Cd2Zn3Ga3 [R32], +3% (0001) biaxial strain | PBEsol | cell volume per atom: 18 Å3/atom
TiMoS2Te2 [P3m1] | v2-sregTM | calculated VBM–CBM gap: 0.0 eV